Calculated properties

- Ta₂Nb₂Si₃Ge [No. 6], (001) plane strained biaxially by -0.75%: LDA density of electronic states g(E) within roughly 0.2 eV on either side of the Fermi level 0.388 states/eV per atom
- TiNbN₂ [No. 141]: PBE density of electronic states g(E) within roughly 0.2 eV on either side of the Fermi level 0.477 states/eV per atom
- CoNi₃Ag₂Sn₂ [No. 6]: PBEsol density of electronic states g(E) within roughly 0.2 eV on either side of the Fermi level 0.829 states/eV per atom, spin polarization P close to the Fermi level -37.81 %, maximum local spin moment 1.271 μB
- rutile vanadium dioxide [No. 136]: SCAN density of electronic states g(E) within roughly 0.2 eV on either side of the Fermi level 0.432 states/eV per atom, spin polarization P close to the Fermi level 100 %, maximum local spin moment 1.111 μB
- Ni3Cu3Sn2 [R3m], at 6 GPa: LDA density of electronic states g(E) within roughly 0.2 eV on either side of the Fermi level 0.432 states/eV per atom
- Ga2SeTe2, sheet, on the lattice of Sc2SeTe2: r2SCAN density of electronic states g(E) within roughly 0.2 eV on either side of the Fermi level 0.395 states/eV per atom
- Sr₂Zr₂Se₃Te₃ [No. 38]: r2SCAN+rVV10 density of electronic states g(E) within roughly 0.2 eV on either side of the Fermi level 0.206 states/eV per atom
- Co₂NiSi₆ [No. 164]: LDA density of electronic states g(E) within roughly 0.2 eV on either side of the Fermi level 0.222 states/eV per atom
- HfZrC₂ [No. 123], uniaxial strain ∥ [100]: -1.5%: LDA density of electronic states g(E) within roughly 0.2 eV on either side of the Fermi level 0.141 states/eV per atom, elastic strain energy 3.907 meV atom⁻¹, stress along the uniaxial loading direction (positive for tension) -6.761 GPa
- Ba₂TiTaO₆ [No. 123]: RPBE density of electronic states g(E) within roughly 0.2 eV on either side of the Fermi level 0.237 states/eV per atom
- PtNiSi₂ [No. 99]: r2SCAN density of electronic states g(E) within roughly 0.2 eV on either side of the Fermi level 0.235 states/eV per atom, average vF 5.787 10⁵ m/s
- CoIn₃ [No. 194]: PBE (remark: doubtful) density of electronic states g(E) within roughly 0.2 eV on either side of the Fermi level 0.766 states/eV per atom
- FeTaP₂Br₂ [No. 187]: PBE+D3(BJ) density of electronic states g(E) within roughly 0.2 eV on either side of the Fermi level 0.531 states/eV per atom
- NbTe₂ (niobium ditelluride), sheet: r2SCAN density of electronic states g(E) within roughly 0.2 eV on either side of the Fermi level 0.716 states/eV per atom
- Sn₂GeSi₇ [No. 160], (0001) plane strained biaxially by +3%: WC density of electronic states g(E) within roughly 0.2 eV on either side of the Fermi level 0.058 states/eV per atom
- TiZrTe₄ [No. 10]: r2SCAN (remark: doubtful) density of electronic states g(E) within roughly 0.2 eV on either side of the Fermi level 0.313 states/eV per atom
- WTiO4 [Cmmm], -2.4% uniaxial strain along [001]: PBE density of electronic states g(E) within roughly 0.2 eV on either side of the Fermi level 0.604 states/eV per atom, elastic strain energy 6.115 meV atom⁻¹, stress along the uniaxial loading direction (positive for tension) -7.312 GPa
- LuPdGa₂ [No. 65]: PBE density of electronic states g(E) within roughly 0.2 eV on either side of the Fermi level 0.507 states/eV per atom
- NiIn₃ [No. 194]: LDA (remark: doubtful) density of electronic states g(E) within roughly 0.2 eV on either side of the Fermi level 0.459 states/eV per atom
- NbH (niobium monohydride) [No. 139], +1.5% biaxial (001) strain at constant perpendicular cell length: r2SCAN density of electronic states g(E) within roughly 0.2 eV on either side of the Fermi level 0.377 states/eV per atom, average vF 5.934 10⁵ m/s, elastic strain energy 5.330 meV atom⁻¹, average of the two in-plane principal stresses (tension taken as positive) 6.052 GPa
- TiSn [P63/mmc]: LDA (VWN) density of electronic states g(E) within roughly 0.2 eV on either side of the Fermi level 0.426 states/eV per atom, average vF 2.690 10⁵ m/s
- CdSiF₆ [No. 123]: rev-vdW-DF2 density of electronic states g(E) within roughly 0.2 eV on either side of the Fermi level 0.085 states/eV per atom
- NiAs-type MoN [P63/mmc], -0.75% uniaxial strain along [1-100]: PBE density of electronic states g(E) within roughly 0.2 eV on either side of the Fermi level 0.485 states/eV per atom, average vF 6.750 10⁵ m/s, elastic strain energy 0.866 meV atom⁻¹, stress along the uniaxial loading direction (positive for tension) -3.624 GPa
- ZrNbN2 [P4/mmm], -3.6% biaxial strain in the (110) plane, other dimensions held: PBE density of electronic states g(E) within roughly 0.2 eV on either side of the Fermi level 0.400 states/eV per atom, average vF 8.776 10⁵ m/s, elastic strain energy 73.69 meV atom⁻¹, average of the two in-plane principal stresses (tension taken as positive) -31.89 GPa